First-principles data

RPBE run on niobium diffusion along the (10-12)[1-210] symmetric tilt grain boundary in hexagonal close-packed ruthenium (remark: the same calculation in r2SCAN missed its lab check) finished: E_seg relative to the most stable bulk Ru site (negative = bound) = -0.53 eV